With hybrid DFT (HSE06), we obtain for BaSrZrTaO6 (F-43m) an incompressibility of 181 GPa. Calculations on AuCu6In2 (C2/m) with PET-OMat-S (machine-learned potential) yield an incompressibility of 112 GPa. With DFT (r2SCAN), we obtain for Ti4CrAlC2 (P-6m2) an incompressibility of 124 GPa. Calculations on ZrNbFe2P2 (Pmn21) with DFT (r2SCAN) yield an incompressibility of 235 GPa. Calculations on Na3LiB4C4 (P-6m2) with PET-OMAD-S (machine-learned potential) yield an incompressibility of 120 GPa. Calculations on Cs3La3TeS5 (Cm) with PET-OMAD-S (machine-learned potential) yield an incompressibility of 32 GPa. Calculations on Ca2Cu2PAs (P-6m2) with DFT (PBEsol) yield an incompressibility of 76 GPa. With rVV10, we obtain for Sn2Pt2SSe7 (Cm) an incompressibility of 42 GPa.